Calculated properties

Q: What does LDA give for TaNbC2 (P-6) (-1.6% biaxial strain in the (0001) plane)?
A: The density of states within about 0.4 eV of the Fermi energy is 0.518 states/eV per atom.

Task: estimate the PBE+rVV10L result for Ge2 Ni1 Pt1 (Pmn21, #31) ([010] axis strained uniaxially by -3%).
Answer: density of states within about 0.2 eV of the Fermi energy 0.359 states/eV per atom

Task: estimate the SevenNet-l3i5 (machine-learned potential) result for O6 Sn1 Sr1 Ti2 (R32, #155).
Answer: volume 12.2 Å³/atom

Q: What does GGA-PBEsol give for Cd1 Ge2 Mg1 P4 (I-4, #82) (+2.4% equibiaxial strain in (001))?
A: The lattice strain Δd/d0 of the (001) planes is -3.190 %.

Task: estimate the WC result for Cu1 Pt1 (P-6m2, #187).
Answer: volume 13.5 Å³/atom

Q: What does rev-vdW-DF2 give for B2 N1 P1 (R3m, #160)?
A: The volume is 8.9 Å³/atom.

Task: estimate the SevenNet-l3i5 (machine-learned potential) result for Ag1 Ru2 Ti1 (Fm-3m, #225).
Answer: volume 15.4 Å³/atom

Task: estimate the HSEsol result for S5 Se2 Sn4 Te1 (Cm, #8).
Answer: computed band gap Eg 0.62 eV

Task: estimate the GGA-PBEsol result for NbO2 (I41/a) (+1.5% biaxial strain in the (001) plane).
Answer: strain energy 5.101 meV/atom and mean in-plane stress (negative in compression) 4.947 GPa

Task: estimate the revPBE result for Hf3ZrSe8 (Pmm2).
Answer: computed smallest direct gap 0.360 eV

Q: What does GGA-PBE give for Hf1 Mo1 N2 (P-3m1, #164) (-3% equibiaxial strain in (10-10))?
A: The unit cell dimension c is 5.621 Å, the crystal density is 11.85 g/cm3, the average nearest-neighbor distance is 2.200 Å, the shortest center-to-vertex distance in the N coordination polyhedron is 2.192 Å, the longest N bond length in the first coordination shell is 2.232 Å and the lattice strain Δd/d0 of the (10-10) planes is 2.363 %.

Q: What does GGA-PBE give for Ag3 Al2 Ni3 (Pmm2, #25) (-1% equibiaxial strain in (001))?
A: The longest Ni bond length in the first coordination shell is 2.913 Å and the lattice strain Δd/d0 of the (001) planes is 1.220 %.